{"compound": "SrB2S4", "space_group": "R3c", "method": "r²SCAN", "theoretical VBM–CBM gap [eV]": 2.60}
{"compound": "Mg₂In₂SeS₄", "space_group": "P3̄m1", "method": "HSE", "theoretical VBM–CBM gap [eV]": 1.23}
{"compound": "HgAs₂O₆", "space_group": "P6₃/mcm", "method": "DD-r²SCANH with spin-orbit coupling", "theoretical VBM–CBM gap [eV]": 3.60}
{"compound": "ZnAlAsSe", "space_group": "R3m", "method": "HSE", "theoretical VBM–CBM gap [eV]": 2.36}
{"compound": "KCu₂VS₄", "space_group": "Ama2", "method": "HSE", "theoretical VBM–CBM gap [eV]": 2.08}
{"compound": "RbB3O5", "space_group": "I-4", "method": "r²SCAN", "theoretical VBM–CBM gap [eV]": 5.72}
{"compound": "CsSbSe2", "space_group": "P21/c", "method": "HSE", "theoretical VBM–CBM gap [eV]": 1.94}
{"compound": "RbCuO", "space_group": "I4/mmm", "method": "DD-r²SCANH with spin-orbit coupling", "theoretical VBM–CBM gap [eV]": 3.90}
{"compound": "TbZnSbTe", "space_group": "P3m1", "method": "HSE", "remark": "4f levels left out", "theoretical VBM–CBM gap [eV]": 0.77}
{"compound": "copper chromium diselenide (CuCrSe₂)", "space_group": "R3m", "method": "r²SCAN", "theoretical VBM–CBM gap [eV]": 0.38}
{"compound": "Nb3SeI7", "space_group": "P3m1", "method": "r²SCAN+D4", "theoretical VBM–CBM gap [eV]": 0.64}
{"compound": "BaSiB₂O₆", "space_group": "P1", "method": "HSE", "theoretical VBM–CBM gap [eV]": 7.60}
{"compound": "CaHg₂B₆O₁₂", "space_group": "C2", "method": "HSE", "theoretical VBM–CBM gap [eV]": 5.11}
{"compound": "YPtAl", "space_group": "P-62m", "method": "r²SCAN", "theoretical VBM–CBM gap [eV]": 0.00}
{"compound": "DyCo₃B₂", "space_group": "P6/mmm", "method": "r²SCAN", "remark": "4f levels left out", "theoretical VBM–CBM gap [eV]": 0.00}
{"compound": "Tl₂SrF₄", "space_group": "P3̄m1", "method": "HSE", "theoretical VBM–CBM gap [eV]": 4.54}
{"compound": "RbAuTe", "space_group": "Cmcm", "method": "r²SCAN+rVV10", "theoretical VBM–CBM gap [eV]": 1.36}
{"compound": "KCd₄P₃", "space_group": "R3̄m", "method": "HSE", "theoretical VBM–CBM gap [eV]": 0.61}
{"compound": "CaAu₂O₄", "space_group": "I4₁/a", "method": "r²SCAN", "theoretical VBM–CBM gap [eV]": 2.04}
{"compound": "Sr3O(O2)2", "space_group": "C2/m", "method": "r²SCAN", "theoretical VBM–CBM gap [eV]": 3.73}
{"compound": "KPaO₃", "space_group": "P4/mbm", "method": "HSE", "theoretical VBM–CBM gap [eV]": 5.02}
{"compound": "CsClF₄", "space_group": "I4/mcm", "method": "HSE", "theoretical VBM–CBM gap [eV]": 5.85}
{"compound": "ScAlB₄", "space_group": "Immm", "method": "r²SCAN", "theoretical VBM–CBM gap [eV]": 0.00}
{"compound": "KCu₂TaSe₄", "space_group": "Ama2", "method": "HSE", "theoretical VBM–CBM gap [eV]": 2.49}
{"compound": "corundum-type dirhodium trioxide", "method": "HSE", "theoretical VBM–CBM gap [eV]": 2.55, "measured": "band gap = 1.4 eV (I)"}
{"compound": "LiBa₄Ta₃O₁₂", "space_group": "R3m", "method": "HSE", "theoretical VBM–CBM gap [eV]": 4.77}
{"compound": "Sr₂CdAs₂", "space_group": "Cmc2₁", "method": "HSE", "theoretical VBM–CBM gap [eV]": 1.20}
{"compound": "AgCuGa₂O₄", "space_group": "R3̄m", "method": "HSE", "theoretical VBM–CBM gap [eV]": 1.66}
{"compound": "MgNiP2", "space_group": "P21/c", "method": "r²SCAN", "theoretical VBM–CBM gap [eV]": 0.30}
{"compound": "PtBr2", "space_group": "P21/c", "method": "HSE", "theoretical VBM–CBM gap [eV]": 1.84}
{"compound": "copper monochloride (CuCl)", "space_group": "I4/m", "method": "HSE", "theoretical VBM–CBM gap [eV]": 3.67, "measured": "CuCl (F-43m): band gap = 3.4 eV (direct)"}
{"compound": "NaIn₂AlTe₄", "space_group": "I222", "method": "HSE", "theoretical VBM–CBM gap [eV]": 1.81}